Computed values

We ran GGA-PBE on a freestanding sheet of HfSnS₂Se₂ (in-plane uniaxial ε = -3%, ⊥ shortest lattice translation) (remark: doubtful) and found that its electron work function is 5.8 eV.

When a freestanding sheet of Nb₂NiS₅ is calculated with GGA-PBE, the electron work function is 5.6 eV.

When a freestanding sheet of molybdenum disulfide (under an in-plane biaxial strain of +1%) is calculated with GGA-PBEsol, the electron work function is 5.8 eV.

When a sheet of WTiS2Te2 is calculated with GGA-PBE (remark: doubtful), the electron work function is 4.7 eV.

We ran rev-vdW-DF2 on a sheet of TaS2 and found that its electron work function is 6.1 eV.

When a sheet of ReSSe is calculated with GGA-PBE, the electron work function is 4.2 eV.

We ran GGA-PBEsol on a freestanding sheet of SnSeTe and found that its electron work function is 5.1 eV.

When a sheet of YCl (+1.2% biaxial strain in its plane) is calculated with rSCAN, the electron work function is 4.5 eV.

We ran GGA-PBE on a freestanding sheet of NbW₂S₅Se (uniaxial ε = +3% along the shortest lattice translation) (remark: doubtful) and found that its electron work function is 5.8 eV.

We ran GGA-PBE on a freestanding sheet of SnZrSe₂Te₂ (remark: doubtful) and found that its electron work function is 5.5 eV.

We ran GGA-PBE on a freestanding sheet of HfVS₄ (under an in-plane biaxial strain of +1%) and found that its electron work function is 5.9 eV.

When a freestanding sheet of vanadium disulfide (uniaxial ε = -1.5% along the shortest lattice translation) is calculated with GGA-PBEsol, the electron work function is 6.0 eV.

We ran GGA-PBEsol on a sheet of GeSc2Se2Te2 (+1% biaxial strain in its plane) (remark: doubtful) and found that its electron work function is 5.2 eV.

We ran GGA-PBEsol on a freestanding sheet of tantalum diselenide and found that its electron work function is 5.4 eV.

When a freestanding sheet of PbGeCTe is calculated with GGA-PBE (remark: doubtful), the electron work function is 3.2 eV.

We ran GGA-PBE on a sheet of TaWS2Se2 (remark: doubtful) and found that its electron work function is 5.3 eV.

We ran r2SCAN+rVV10 on a freestanding sheet of VGe₂As (under an in-plane biaxial strain of -0.5%) and found that its electron work function is 4.6 eV.

We ran HSE on a freestanding sheet of GeInSbTe₄ (in the GeBiSbTe₄ lattice) (remark: doubtful: the step to a band edge, which was taken from another method's bands, may not hold here) and found that its electron work function is 4.4 eV.

When a sheet of TaMoSe3S is calculated with GGA-PBEsol (remark: doubtful), the electron work function is 5.6 eV.

We ran GGA-PBEsol on a sheet of NbWS2Se2 (+0.5% uniaxial strain along a shortest lattice vector) (remark: doubtful) and found that its electron work function is 5.5 eV.

We ran GGA-PBEsol on a freestanding sheet of ordered VS₁.₅Se₀.₅ (remark: doubtful) and found that its electron work function is 5.2 eV.

We ran WC on a sheet of CdNiTiTe4 (remark: doubtful) and found that its electron work function is 4.7 eV.

When a sheet of HfSn2Te3S2Se is calculated with r²SCAN, the electron work function is 5.6 eV.

When a freestanding sheet of HfSnZr₂Te₈ is calculated with GGA-PBEsol (remark: doubtful), the electron work function is 5.1 eV.

We ran LAK on a freestanding sheet of carbon (remark: doubtful) and found that its electron work function is 4.2 eV.

We ran GGA-PBE on a sheet of ZrTe2 and found that its electron work function is 4.8 eV.

We ran LDA on a sheet of CrTe2 (+1.6% uniaxial strain along a shortest lattice vector) and found that its electron work function is 5.3 eV.

We ran GGA-PBEsol on a sheet of NbMoSe4 (-0.8% biaxial strain in its plane) and found that its electron work function is 5.5 eV.

When a freestanding sheet of GeIn₂Te₄ is calculated with GGA-PBEsol, the electron work function is 5.1 eV.

We ran WC on a sheet of MoSnS4 and found that its electron work function is 5.8 eV.

When a freestanding sheet of Mo₂TiS₃Se₃ is calculated with GGA-PBE (remark: doubtful), the electron work function is 4.9 eV.

When a freestanding sheet of TaMoSe₄ (under an in-plane biaxial strain of -1.2%) is calculated with PBE+rVV10L, the electron work function is 5.4 eV.